Q: What does Boltzmann equation in the hybrid HSE06, with Cs's mass set to 300 give for Cs₂SnTe₄Zn in I4̄2m (temperature: 300, grain: 20, mass of: Cs, mass: 300.0)?
A: The mean lattice thermal conductivity in grains of 20 nm at 300 K by the Boltzmann equation in HSE06, with one element's mass changed is 0.44 W/(m K).

Task: estimate the Boltzmann equation in the hybrid HSE06, with Sm's mass set to 30 result for O₇Sm₂Sn₂ in Fd3̄m (temperature: 300, grain: 20, mass of: Sm, mass: 30.0).
Answer: mean lattice thermal conductivity in grains of 20 nm at 300 K by the Boltzmann equation in HSE06, with one element's mass changed 2.47 W/(m K)

Q: What does Boltzmann equation in the hybrid HSE06, with S's mass set to 67 give for defect chalcopyrite Ga₂S₄Zn (temperature: 300, grain: 20, mass of: S, mass: 67.0)?
A: The mean lattice thermal conductivity in grains of 20 nm at 300 K by the Boltzmann equation in HSE06, with one element's mass changed is 2.43 W/(m K).

Task: estimate the Boltzmann equation in the hybrid HSE06, with Ca's mass set to 87.6 result for Ca2Hf7O16 in R-3 (temperature: 300, grain: 20, mass of: Ca, mass: 87.6).
Answer: mean lattice thermal conductivity in grains of 20 nm at 300 K by the Boltzmann equation in HSE06, with one element's mass changed 2.05 W/(m K)